First-principles data

Calculations on YNiGe2 (Cmcm) with r2SCAN+rVV10 yield a hyperbolic window width ΔE of 0.00 eV, a chroma √(a*² + b*²) of 1, a L* value of 75, an a* value of 1, a b* of 0.0 and a lowest principal plasma energy of 3.64 eV.

Calculations on MnPd4Au3 (I4/mmm) with DFT (r2SCAN) yield a hyperbolic window width ΔE of 0.00 eV, a chroma √(a*² + b*²) of 2, a L* value of 81, an a* value of -1, a b* of 2 and a lowest principal plasma energy of 5.11 eV.

Calculations on Cu3SiTe4 (I-42m) with r2SCAN+rVV10 yield a hyperbolic window width ΔE of 0.00 eV, a chroma √(a*² + b*²) of 8, a L* value of 58, an a* value of 3, a b* of -7 and a lowest principal plasma energy of 3.15 eV.

With DFT (r2SCAN), we obtain for MgZn2Sb2 (P-3m1) a hyperbolic window width ΔE of 0.00 eV, a chroma √(a*² + b*²) of 7, a L* value of 76, an a* value of 1, a b* of -6 and a lowest principal plasma energy of 1.95 eV.

Calculations on La3Rh4P4 (Immm) with DFT (r2SCAN) yield a hyperbolic window width ΔE of 0.00 eV, a chroma √(a*² + b*²) of 3, a L* value of 73, an a* value of 3, a b* of 1 and a lowest principal plasma energy of 2.22 eV.

Calculations on HfNb3C4 (Pm-3m) with DFT (r2SCAN) yield a hyperbolic window width ΔE of 0.00 eV, a chroma √(a*² + b*²) of 6, a L* value of 67, an a* value of 6, a b* of 2 and a lowest principal plasma energy of 6.74 eV.

Calculations on Fe13Pb2 (P-1) with DFT (r2SCAN) yield a hyperbolic window width ΔE of 0.00 eV, a chroma √(a*² + b*²) of 3, a L* value of 78.2, an a* value of 1, a b* of 3 and a lowest principal plasma energy of 4.15 eV.

Calculations on Y4TeS2 (R-3m) with r2SCAN+rVV10 yield a hyperbolic window width ΔE of 0.17 eV, a chroma √(a*² + b*²) of 12, a L* value of 74, an a* value of -3, a b* of 11 and a lowest principal plasma energy of 1.44 eV.

With r2SCAN+rVV10, we obtain for Hf3ZnN (Cmcm) a hyperbolic window width ΔE of 0.00 eV, a chroma √(a*² + b*²) of 5, a L* value of 75, an a* value of -2, a b* of 5 and a lowest principal plasma energy of 2.69 eV.

Calculations on GaTi3N2 (P63/mmc) with DFT (r2SCAN) yield a hyperbolic window width ΔE of 0.00 eV, a chroma √(a*² + b*²) of 4, a L* value of 81, an a* value of 3, a b* of 2 and a lowest principal plasma energy of 2.55 eV.

Calculations on Nb4Ni4Si7 (I4/mmm) with DFT (r2SCAN) yield a hyperbolic window width ΔE of 0.00 eV, a chroma √(a*² + b*²) of 9, a L* value of 76, an a* value of 0.00, a b* of 9 and a lowest principal plasma energy of 2.24 eV.

With DFT (r2SCAN), we obtain for Sr2PtGa (R3m) a hyperbolic window width ΔE of 0.00 eV, a chroma √(a*² + b*²) of 7, a L* value of 75, an a* value of 6, a b* of 3 and a lowest principal plasma energy of 3.76 eV.